Calculations on InTaO₄ (indium tantalum oxide) in C2/m, No. 12 with HSE03 yield a calculated direct gap Eg,dir of 5.373 eV.
With HISS, we obtain for Sr₃Ti₂HfO₉ (strontium titanium hafnium oxide) in P3̄m1, No. 164 a calculated direct gap Eg,dir of 4.823 eV.